Computed values

We ran r²SCAN on Ca2TaIr4Ga3 (P-4m2) and found that its interband imaginary permittivity ε″ at 3 eV is 14 and its interband imaginary permittivity ε″ at 5 eV is 7.3.

We ran r²SCAN on monoclinic Mo2TiS4 (C2/m, monoclinic) and found that its zz component of the Ti electric-field-gradient tensor in its principal axis system is -0.72 ×10²¹ V/m², its EFG asymmetry parameter η at the Ti site is 0.42, its Ti quadrupolar coupling magnitude is 4.30 MHz, its highest nuclear quadrupole resonance frequency of titanium is 0.905 MHz, its zz component of the Mo electric-field-gradient tensor in its principal axis system is 3.37 ×10²¹ V/m² and its EFG asymmetry parameter η at the Mo site is 0.51.